{"formula": "NbSeTe", "sg": "R3m, no. 160", "case": "two-dimensional crystal, 1-layer-thick film", "xc": "r2SCAN+D3(BJ)", "ΔE_f [eV per atom]": -0.6}
{"formula": "Heusler ZrAu₂In", "sg": "Fm3̄m, no. 225", "case": "neutral In vacancy (V_{In}), cell size N_atoms = 32", "xc": "r2SCAN meta-GGA", "electronic density of states near the Fermi level (within about 0.4 eV) [states/eV per atom]": 0.337}
{"formula": "Sn2SSe3", "sg": "P-1", "xc": "PET-OMat-S+D3(BJ) (machine-learned potential)", "volume [Å³/atom]": 25}
{"formula": "chalcopyrite CuGaSe₂", "sg": "I4̄2d, no. 122", "case": "Au incorporated on the Cu sublattice (Au_{Cu}), 1 in every 10 substituted", "xc": "r2SCAN+rVV10", "remark": "doubtful: it includes the strain energy of another functional's geometry", "ΔE_sub [eV]": 0.9}
{"formula": "yttrium zirconium phosphide (YZrP₂)", "sg": "R3̄m, no. 166", "xc": "r2SCAN meta-GGA", "electronic density of states near the Fermi level (within about 0.2 eV) [states/eV per atom]": 0.374, "average Fermi velocity [10⁵ m/s]": 6.520}
{"formula": "MoSi2", "sg": "Pnma", "xc": "HISS", "electronic density of states near the Fermi level (within about 0.4 eV) [states/eV per atom]": 0.044}
{"formula": "Fe₆BGe₂", "sg": "P6̄2m, no. 189", "xc": "vdW-DF-cx", "electronic density of states near the Fermi level (within about 0.4 eV) [states/eV per atom]": 0.710, "DOS spin polarization near E_F [%]": -45.40, "maximum atom-resolved spin moment [μB]": 2.214}
{"formula": "In₆GaTe₄Se₃", "sg": "Cm, no. 8", "case": "S incorporated on the Se sublattice (S_{Se}) (site 3 of 3), 1 in every 9 substituted", "xc": "HSE06 hybrid DFT", "ΔE_sub [eV]": 0.2}
{"formula": "intermetallic MnCo₅Ga₄ (101) surface", "sg": "P4/mmm, no. 123", "case": "11.1 Å thick film", "xc": "r2SCAN meta-GGA", "remark": "doubtful", "electronic density of states near the Fermi level (within about 0.2 eV) [states/eV per atom]": 0.392, "DOS spin polarization near E_F [%]": 6.01, "maximum atom-resolved spin moment [μB]": 3.769}
{"formula": "Na6CdGe2", "sg": "C2/m", "xc": "r2SCAN meta-GGA", "lattice parameter a [angstrom]": 10.03, "b-axis length [angstrom]": 5.190, "cell length c [angstrom]": 9.174, "crystallographic density D_x [g cm⁻³]": 2.796, "mean nearest-neighbour distance [angstrom]": 2.909, "β (conventional cell) [degrees]": 100.2}
{"formula": "silver gold gallium fluoride (Ag₂AuGaF₆)", "sg": "C2/m, no. 12", "xc": "rev-vdW-DF2", "theoretical largest eigenvalue gap in the neighborhood of the Fermi level [eV]": 1.249, "theoretical occupied-unoccupied gap [eV]": 1.249}
{"formula": "lanthanum rhodium arsenide (La₂RhAs₂)", "sg": "P6₃/mmc, no. 194", "case": "(112̄0) surface, 4.2 Å thick film", "xc": "DFT (PBEsol)", "surface formation energy [J m-2]": 1.1}
{"formula": "Na2SnGeF4Br2", "sg": "Pm", "xc": "DFT (PBEsol)", "volume [Å³/atom]": 20}
{"formula": "strontium lanthanum telluride (SrLa₄Te₅)", "sg": "I4/mmm, no. 139", "xc": "AM05", "electronic density of states near the Fermi level (within about 0.2 eV) [states/eV per atom]": 0.617}
{"formula": "intermetallic Zr₄Ag₃ (100) surface", "sg": "I4/mmm, no. 139", "case": "8.4 Å thick film", "xc": "r2SCAN meta-GGA", "mean nearest-neighbour distance [angstrom]": 2.933, "slab thickness between the outermost nuclei [angstrom]": 7.081, "shortest interatomic distance [angstrom]": 2.858}
{"formula": "scandium silver selenide (ScAgSe₂)", "sg": "P2₁2₁2₁, no. 19", "case": "(001) surface, 13.1 Å thick film", "xc": "HISS", "electron affinity [eV]": 4.6}
{"formula": "Ca2CuGe2", "sg": "C2/m", "case": "(010) surface, 8.6 Å film", "xc": "SOGGA", "electronic density of states near the Fermi level (within about 0.2 eV) [states/eV per atom]": 0.457}
{"formula": "intermetallic Ta₅NbMo₆ (001) surface", "sg": "Immm, no. 71", "case": "13.5 Å thick film", "xc": "r2SCAN meta-GGA", "electronic density of states near the Fermi level (within about 0.2 eV) [states/eV per atom]": 0.797}
{"formula": "Gd3InO6", "sg": "R-3", "case": "Tl substituting for In (site 2 of 2), 1 in 4", "xc": "DFT (PBEsol)", "total spin moment per cell [μB]": 84, "maximum atom-resolved spin moment [μB]": 6.847}
{"formula": "La3AuZn2", "sg": "P4/mmm", "case": "(110) surface, 7.9 Å film", "xc": "r2SCAN meta-GGA", "surface formation energy [J m-2]": 0.9}
{"formula": "Pb₃STeSe", "sg": "C2, no. 5", "xc": "PET-MAD-S 1.6 (machine-learned potential)", "volume [Å³/atom]": 30}
{"formula": "rubidium erbium oxide (RbErO₂)", "sg": "R3̄m, no. 166", "case": "(112̄0) surface, 3.4 Å thick film", "xc": "r2SCAN meta-GGA", "remark": "doubtful: the cell isn't fully relaxed", "ionization potential [eV]": 4.0}
{"formula": "Gd2AgZn", "sg": "P4/mmm", "case": "(110) surface, 10.1 Å film", "xc": "HISS", "magnetic moment per atom [μB/atom]": 3.8}
{"formula": "intermetallic ZrIrPdAl", "sg": "F4̄3m, no. 216", "xc": "PBEsol+DMFT", "theoretical band gap [eV]": 0.0}
{"formula": "PdAu", "sg": "Pmma", "case": "(100) surface, 11.7 Å film", "xc": "MS1", "remark": "doubtful: it includes the strain energy of another functional's geometry", "surface formation energy [J m-2]": 1.1}
{"formula": "intermetallic Sc₂HfIn", "sg": "P4/mmm, no. 123", "case": "Lu incorporated on the Sc sublattice (Lu_{Sc}), 1 in every 16 substituted", "xc": "DFT (PBEsol)", "lattice parameter a [angstrom]": 3.246, "cell length c [angstrom]": 8.398, "⟨d_NN⟩ (dopant site, 12-fold coordination) [angstrom]": 3.178, "volume change per atom [%]": 0.611}
{"formula": "Sn₂GeSi", "sg": "Ama2, no. 40", "case": "neutral Ge self-interstitial (Geᵢ), 32-atom cell, μ_i = μ_i(pure element)", "xc": "HSE06 hybrid DFT", "remark": "doubtful: it includes the strain energy of another functional's geometry", "formation energy [eV]": 2.1}
{"formula": "LuPb₂SbO₆", "sg": "C2/m, no. 12", "case": "neutral antisite Lu on the Pb sublattice (Lu_{Pb}), 30-atom cell, μ_i = μ_i(pure element)", "xc": "SevenNet-l3i5 (machine-learned potential)", "formation energy [eV]": -4.3}
{"formula": "potassium lithium bromide (KLiBr₂)", "sg": "Cmcm, no. 63", "xc": "DFT (PBEsol)", "ΔE_f [eV per atom]": -1.8}
{"formula": "hafnium titanium carbide (Hf₅Ti₃C₈)", "sg": "Cm, no. 8", "case": "Cl incorporated on the C sublattice (Cl_{C}) (site 4 of 8), 1 in every 24 substituted", "xc": "HSE06 hybrid DFT", "electronic density of states near the Fermi level (within about 0.4 eV) [states/eV per atom]": 0.128}
{"formula": "Cd₃Zn₂Te₃Se₂", "sg": "Cm, no. 8", "xc": "DFT (PBEsol)", "electron effective mass [mₑ]": 0.06}
{"formula": "Ge2TeSSe2", "sg": "P21", "xc": "HSE06+D3(BJ)", "theoretical band gap [eV]": 1.5}